DFT results

With HSE06, we obtain for a nanosheet of SnSSe a calculated band gap of 1.70 eV.

With PBE, we obtain for a sheet of NbWS4 a density of states within about 0.4 eV of the Fermi level of 0.436 states/eV per atom.